DFT results

crystal & symmetry & case & method & computed direct band gap [eV] \\
\hline
AuCuGa2O4 & P-6m2 & at a pressure of 6 GPa & LDA & 1.596 \\
INa3S & R3 & same cell size and shape as Ag3SI & r2SCAN+D4 & 3.808 \\
GeSi5N8 & Pm & - & HSE06@PBE & 5.898 \\
As2Ga2InP & P3m1 & - & HSE06 & 0.625 \\